First-principles data

Formula  Space group  Case  Functional  Remark  Result
rhombohedral Ti2Pd2GeSi  R3m, #160  +1.2% (0001) biaxial strain  HSE06 hybrid DFT  -  calculated smallest direct gap 1.604 eV
rhombohedral CaSc2ZrO6  R3, #146  under 2.5 GPa  DFT (PBEsol)  -  wavenumber of the lowest-lying optical phonon at the Brillouin zone centre (negative if imaginary) 177.0 1/cm; average ε∞ 4.567; n_avg (long-wavelength limit, mean over directions) 2.137; signed birefringence (nε − nω) -0.076
tetragonal NbRh2Pt  P4/mmm, #123  -  PET-MAD-S 1.6 (machine-learned potential)  -  incompressibility 244 GPa
tetragonal Li2BrClF8  P-4, #81  -  PET-MAD-S 1.6 (machine-learned potential)  doubtful: it relaxed to a cell whose proportions differ from the given one's by over 8%  formation energy from the elements -1.56 eV atom⁻¹